Simulation summary

crystal, space group, system, method, remark, result
MgZnS2, "I-42d, No. 122", -, PET-OMAD-S (machine-learned potential), -, V/N 20.8 Å³/atom
LiAgIn2Se4, "I-4, No. 82", -, MACE-MPA-0+D3(BJ) (machine-learned potential), -, ΔE_f -0.64 eV/atom
MgPd2In3, "P6/mmm, No. 191", -, DFT (PBEsol), -, density of states within about 0.2 eV of the Fermi energy 0.360 states/eV per atom; single-crystal elastic constant C11 69.03 GPa; single-crystal elastic constant C12 83.29 GPa; single-crystal elastic constant C13 79.55 GPa; single-crystal elastic constant C33 174.7 GPa; single-crystal elastic constant C44 44.90 GPa
MgAg2SiS4, "I-4, No. 82", -, AM05, -, orientationally averaged effective hole mass (harmonic average) 1.125 mₑ
ScAlN2, "P-4m2, No. 115", +1% (110) biaxial strain, GLLB-SC, -, theoretical band gap E_g 4.39 eV
CuAlGe, "F-43m, No. 216", -, PET-OMAD-S (machine-learned potential), -, V/N 16.5 Å³/atom
SrRhZn, P-6m2, -, DFT (PBEsol), -, "single-crystal elastic constant C13 39.24 GPa; single-crystal elastic constant C33 66.84 GPa; single-crystal elastic constant C44 26.93 GPa; Drude ħω_p (rms average over x, y and z) 4.485 eV; bare in-plane plasma frequency ω_p,ab 5.095 eV; c-axis unscreened plasma energy 2.902 eV"
AlNbPt2, "P4/mmm, No. 123", -, DFT (PBEsol), without LO-TO splitting, highest-frequency Γ mode without LO–TO splitting 329 cm-1
Mg3Zn2Se5, "I-4m2, No. 119", -, DFT (r2SCAN), without LO-TO splitting, highest-frequency Γ mode without LO–TO splitting 345 cm-1
PdPt2Sb2, "R-3m, No. 166", uniaxial [1-100] strain of +2%, PET-OMat-S (machine-learned potential), without LO-TO splitting, highest-frequency Γ mode without LO–TO splitting 172 cm-1
Tl2HgSiSe4, "I-42m, No. 121", +3.6% [110]/[001] shear strain, hybrid DFT (HSE06), -, theoretical band gap E_g 1.46 eV
SrLaPd2, "P4/mmm, No. 123", -, DFT (r2SCAN), -, ΔE_f -0.72 eV/atom